Calculated properties

B2GP-PLYP-D3(BJ)//ωB97X-D3(BJ) run on gas-phase negative ion formation via e⁻ + InF(OH) → In(OH) + F⁻ (remark: not checked against measurements) finished: 0 K thermochemical limit for the reaction = -0.60 eV
PBE0-D3(BJ)//ωB97X-D3(BJ) run on dissociative electron ionisation of an isolated TiOBr2 molecule into TiOBr⁺, atomic bromine and 2 outgoing electrons (remark: not checked against measurements) finished: 0 K thermochemical limit for the reaction = 11.84 eV
r²SCAN-D4//ωB97X-D3(BJ) run on gas-phase negative ion formation via e⁻ + CFCl → CCl + F⁻ (remark: not checked against measurements) finished: 0 K thermochemical limit for the reaction = 1.65 eV
ωB97M-V//ωB97X-D3(BJ) run on the gas-phase dissociative ionization e⁻ + GeH3Br → GeH3⁺ + Br + 2 e⁻ (remark: not checked against measurements) finished: 0 K thermochemical limit for the reaction = 11.32 eV